Computed values

compound; space group; theory; remark; absolute value of the spin polarization at E_F [%]
orthorhombic CaFeO3; -; r2SCAN; the magnetic order is undecided; 2
Sc4Mn4Si7; #139; r2SCAN; -; 0.0